- CsKTeI4 (Pmmm): r2SCAN average volume per atom 50.0 Å^3/atom
- Hf1 Mg2 O4 (Imma, No. 74): r2SCAN density 5.90 g cm⁻³, cohesive energy per atom 6.28 eV/atom
- Ga1 Os2 Ta1 (Fm-3m, No. 225): r2SCAN calculated VBM–CBM gap 0.00 eV
- F2 Na1 O2 V1 (P2_1, No. 4): PBE enthalpy of formation -2.61 eV/atom
- La3 Lu4 Th4 (I4/mmm, No. 139): r2SCAN bulk elastic modulus 41 GPa
- Ni1 O6 Sr1 Te1 (P6_3, No. 173): r2SCAN+U net magnetic moment μ 0.00 μB/atom
- perovskite CsCaH3: HSE06 calculated VBM–CBM gap 4.30 eV
- Ce3 Co8 P6 (Cmmm, No. 65): r2SCAN net magnetic moment μ 0.09 μB/atom